SG4 run on Cd2Zn3Ga3 (#155) finished: N(E) within ~0.2 eV of EF = 0.344 states/eV per atom
SCAN+rVV10 run on FeCo4AgGa2 (#123), at the lattice parameters of FeRh4AgGa2 finished: N(E) within ~0.2 eV of EF = 0.626 states/eV per atom, spin polarization near EF = -45.53 %, maximum local spin moment = 3.029 μ_B
LDA run on BaVBr6 (R-3) finished: N(E) within ~0.2 eV of EF = 0.681 states/eV per atom, spin polarization near EF = 100 %, maximum local spin moment = 1.181 μ_B
HSE06 run on ScPt5Sb (#123), 4.5 GPa finished: N(E) within ~0.2 eV of EF = 0.086 states/eV per atom
rVV10 run on 1T-NbTe2 (P-3m1), -0.8% uniaxial strain along [11-20] finished: N(E) within ~0.2 eV of EF = 0.704 states/eV per atom, average electron speed at the Fermi level = 4.182 10⁵ m/s, strain energy per atom = 0.441 meV per atom, uniaxial stress (+ tensile, − compressive) = -0.635 GPa
HLE17 run on C40 TiSi2 (P6222), at 1.5 GPa finished: N(E) within ~0.2 eV of EF = 0.437 states/eV per atom
PBEsol run on ordered BaMg0.75Cd0.25 (#123) finished: N(E) within ~0.2 eV of EF = 0.807 states/eV per atom, VRH shear modulus G = 10.95 GPa, Young's modulus (Voigt–Reuss–Hill average) = 27.58 GPa, elastic constant C11 = 25.62 GPa, elastic constant C12 = 15.57 GPa, elastic constant C13 = 16.26 GPa
optB88-vdW run on VB2 (#166) finished: N(E) within ~0.2 eV of EF = 0.197 states/eV per atom
r2SCAN run on NbMoW5 (#8), under biaxial strain of +1.5% in the (001) plane finished: N(E) within ~0.2 eV of EF = 0.382 states/eV per atom, strain energy per atom = 10.27 meV per atom, mean in-plane stress σ∥ (positive = tensile) = 7.009 GPa
WC run on NiRu6Al (#123), at the lattice parameters of NiCu6Al finished: N(E) within ~0.2 eV of EF = 1.095 states/eV per atom
WC run on Au2Ge (Fm-3m), on the lattice of Au2Si finished: N(E) within ~0.2 eV of EF = 0.373 states/eV per atom, average electron speed at the Fermi level = 10.91 10⁵ m/s
HSE06 run on V2MoSi (#40) finished: N(E) within ~0.2 eV of EF = 0.239 states/eV per atom
PBEsol run on Zr2HgGa (#123), at the lattice parameters of Zr2HgAl finished: N(E) within ~0.2 eV of EF = 0.707 states/eV per atom, average electron speed at the Fermi level = 4.134 10⁵ m/s
HSE06 run on CoPtAl2 (#4), -1.5% [100] uniaxial strain finished: N(E) within ~0.2 eV of EF = 0.180 states/eV per atom, spin polarization near EF = -41.59 %, maximum local spin moment = 1.517 μ_B
PBEsol run on PdCoO2 delafossite finished: N(E) within ~0.2 eV of EF = 0.196 states/eV per atom, average electron speed at the Fermi level = 4.364 10⁵ m/s
PBEsol run on rock-salt HgO, 16 GPa finished: N(E) within ~0.2 eV of EF = 0.351 states/eV per atom, average electron speed at the Fermi level = 3.484 10⁵ m/s